{"formula": "Ta4SnB3", "sg": "P63/mmc, No. 194", "xc": "DFT-r2SCAN", "2p orbital population per B atom (occupied states)": 2.5, "E_F-referenced center of mass of the occupied B 2p partial DOS [eV]": -3.39}